First-principles data

| Crystal | System | Method | Remark | Photon energy at which the O K-edge absorption cross section first reaches 0.25 Mb [eV] | Intensity-weighted mean energy of the O K-edge absorption (528–548 eV) [eV] | O K-edge XAS peak position (1st of 2 peaks) [eV] | O K-edge absorption peak energy (2nd of 2 peaks) [eV] |
|---|---|---|---|---|---|---|---|
| melt-quenched amorphous InGaZnO4 (quench rate 270 K/ps) | O atom (neighbours Ga at 1.80 Å (which has 4 O), Ga at 1.85 Å (4 O), In at 2.24 Å (6 O)), no defects, quench #2, broadening = 1 eV, energy calibrated to expt. ZnO peak | r2SCAN with a full core hole | such values missed their lab check; a learned potential made the glass | 532.47 | 538.55 | 534.7 | 541.0 |